DFT results

At the GGA-PBE level, TaHfSi4 (space group F222, orthorhombic) shows a theoretical density of 8.502 g/cc, a nearest-neighbor distance averaged over all atoms of 2.595 Å, a lattice parameter a of 4.939 Å, a unit cell dimension b of 8.490 Å, a lattice parameter c of 8.790 Å and an average Ta-site bond length (10 nearest neighbors) of 2.766 Å.
According to LAK, ilmenite AgSbO3 (remark: doubtful) has a hole eff. mass (directional harmonic avg.) of 1.953 mₑ.
At the PBE0 level, NaKCl2 (space group P-3m1, trigonal) ((0001) biaxial strain, ε = +0.75%) shows a calculated Eg of 6.98 eV.
At the GGA-PBEsol level, Ta3NaO8 (space group Pmmn, orthorhombic) (uniaxial strain ∥ [010]: -1.2%) shows a lattice parameter a of 3.804 Å, a unit cell dimension b of 8.659 Å, a lattice parameter c of 10.36 Å, a theoretical density of 6.752 g/cc, a nearest-neighbor distance averaged over all atoms of 1.904 Å and a shortest Ta–X distance (X in the first shell) of 1.771 Å.
At the SCAN level, SnIn3Pd8 (space group P-6m2, hexagonal) (under 12 GPa pressure) shows a density of states within about 0.4 eV of the Fermi energy of 0.336 states/eV per atom.
According to GGA-PBE, In4Sb3As (space group P-43m, cubic) has a theoretical density of 5.375 g/cc, a nearest-neighbor distance averaged over all atoms of 2.779 Å, a lattice parameter a of 6.526 Å and an average In-site bond length (4 nearest neighbors) of 2.827 Å.
At the GGA-PBE level, In3AlAs4 (space group P-43m, cubic) shows a volume per atom of 27.8 Å³/atom.
At the PBE+D3(BJ) level, GaAuSeTe (space group P-6m2, hexagonal) (under 1 GPa pressure) shows a lattice parameter a of 4.055 Å, a lattice parameter c of 15.21 Å, a theoretical density of 7.256 g/cc, a nearest-neighbor distance averaged over all atoms of 2.550 Å and an average Au-site bond length (4 nearest neighbors) of 2.623 Å.
At the GGA-PBEsol level, defect chalcopyrite Ga2HgSe4 (remark: doubtful) shows a static dielectric constant ε0 of 13.4.
According to SevenNet-0 (machine-learned potential), Ir3TiO8 (space group P2/m, monoclinic) has a compression modulus of 241 GPa.
At the SevenNet-0 (machine-learned potential) level, ScNaF4 (space group R-3m, rhombohedral) shows a GH of 28.02 GPa, a modulus of elasticity (Hill average) of 72.86 GPa, a stiffness matrix element C11 of 114.1 GPa, a stiffness matrix element C12 of 60.35 GPa, a stiffness matrix element C13 of 33.85 GPa and a stiffness matrix element C33 of 80.67 GPa.
At the HSE level, GaScTe3 (space group P3m1, trigonal) (fixed ScInTe3 cell) shows a calculated min. direct gap of 0.773 eV.